Calculated properties

With DFT-PBE, we obtain for 15R-ZnS (space group R3m) (-3% biaxial strain in the (0001) plane) a calculated E$_g$ (direct) of 2.056 eV. Measurements on unstrained ZnS (β, F-43m) find a band gap of 3.6 eV (0 K).